Calculated properties

RbCdSbBr3Cl3 (P1) / SCAN+rVV10 / computed minimum direct band gap 3.379 eV
Sr2Sb2O5 (C2/m) / DFT-LDA (remark: doubtful: it relaxed to a cell whose proportions differ from the given one's by over 8%) / harmonic mean of the directional hole effective masses 1.815 m_e / Voigt–Reuss–Hill shear modulus 22.46 GPa / E_VRH 60.91 GPa / VRH Poisson's ratio 0.356 / polycrystalline P-wave velocity 4.235 km s⁻¹
NaTl4Br3I2 (C2/m) / hybrid DFT (HSE06) / computed E_g 3.30 eV
Ta2Se3 (P21/m), -1.2% biaxial strain in the (100) plane / hybrid DFT (HSE06) / volume 19.6 Å3/atom